Calculated properties

ScGaO₃ in R3̄, No. 148, uniaxial strain ε = -1.5% along [112̄0] by PET-OMat-S (machine-learned potential) → energy relative to the unstrained cell 1.601 meV/atom, uniaxial stress, positive in tension -3.052 GPa
SnSiC2 in P-4m2, +2.4% biaxial strain in the (001) plane, other dimensions held by GW (G₀W₀@PBE) → calculated smallest direct gap 2.432 eV
TiVCN in R3m, on the lattice of TiNbCN by GGA-PBEsol → resistivity times mean free path, ρλ (in the basal plane) 8.648 10⁻¹⁶ Ω m², resistivity times mean free path, ρλ (along c) 16.09 10⁻¹⁶ Ω m²
HfSnSi2O8 in I-4m2 by r²SCAN → formation energy -2.9 eV/atom
PdCoFe₂ in Cmmm, No. 65 by EAM (force field) (remark: without LO-TO splitting) → highest zone-center phonon 270 cm-1
CrWN2 in Pmm2, -2% uniaxial strain along [010] by MACE-MPA-0 (machine-learned potential) → volume 9 Å³/atom
GaAlPBi in Pmm2 by PET-MAD-S 1.6 (machine-learned potential) (remark: without LO-TO splitting) → highest zone-center phonon 381 cm-1
ordered Ge₀.₇₅Si₀.₂₅ in P3m1, No. 156, sheared by +2.25% between the [0001] and [112̄0] axes by HSE → calculated smallest direct gap 0.550 eV
wurtzite CdS, biaxial ε∥ = -0.8%, (0001) plane by GGA-PBE → energy relative to the unstrained cell 1.200 meV/atom, mean in-plane stress, positive in tension -0.740 GPa
cubic K₂TeCl₆ in Fm3̄m, No. 225 by revPBE+SOC → calculated band gap 2.6 eV
Sn3GeSi2N8 in Pm, +2% biaxial strain in the (100) plane, other dimensions held by GGA-PBE → calculated band gap 0.8 eV
Ag₂GeTe₃ in Cc, No. 9 by MACE-MPA-0 (machine-learned potential) (remark: without LO-TO splitting) → highest zone-center phonon 191 cm-1